Computed values

Calculations on a near-interface Ge DB (three Ge back bonds) with extra Cl in SiO2/Ge(001) (1.0 Å into the Ge from interface 2) with r²SCAN (remark: one site in one model; the site was built around H, so may be tight; a lower structure may be missing; not checked against measurements) yield a binding energy (positive if bound) relative to a free Cl atom (charge 0 before and after) of 3.21 eV, a binding energy (positive if bound) relative to a free Cl atom (Fermi level at the VBM of Ge) of 2.95 eV, a binding energy (positive if bound) relative to a free Cl atom (Fermi level at mid-gap of Ge) of 2.82 eV and a binding energy (positive if bound) relative to a free Cl atom (Fermi level at the CBM of Ge) of 2.69 eV.